{"compound": "Ba3O2Br", "space_group": "P21/m", "method": "r²SCAN+rVV10", "Ba 5p orbital occupancy per atom": 5.8, "band center ε_5p − E_F of occupied Ba states [eV]": -13.96, "O 2p orbital occupancy per atom": 5.3, "band center ε_2p − E_F of occupied O states [eV]": -3.71, "Br 4p orbital occupancy per atom": 5.7, "band center ε_4p − E_F of occupied Br states [eV]": -5.69}
{"compound": "Sc3TiFe8", "space_group": "R3m", "method": "r2SCAN meta-GGA", "Fe–Fe nearest-neighbor distance [Å]": 2.46, "distance between the nearest scandium and iron atoms [Å]": 2.87, "distance between the nearest titanium and iron atoms [Å]": 2.87}
{"compound": "ScCu2Si2", "space_group": "I4/mmm", "method": "r2SCAN meta-GGA", "scandium electric field gradient (V_zz) [×10²¹ V/m²]": 1.07, "EFG asymmetry parameter η at the Sc site": 0.00, "size of the Sc NMR quadrupolar coupling C_Q [MHz]": 5.67, "max. NQR freq. (Sc) [MHz]": 1.22, "copper electric field gradient (V_zz) [×10²¹ V/m²]": -0.70, "EFG asymmetry parameter η at the Cu site": 0.00}
{"compound": "Ti5Ga2P2", "space_group": "Cmce", "method": "r2SCAN meta-GGA", "Ti 3d projected DOS at the Fermi level (states/eV per Ti atom)": 1.21, "Ga 4s projected DOS at the Fermi level (states/eV per Ga atom)": 0.027, "Ga 4p projected DOS at the Fermi level (states/eV per Ga atom)": 0.26, "P 3p projected DOS at the Fermi level (states/eV per P atom)": 0.091}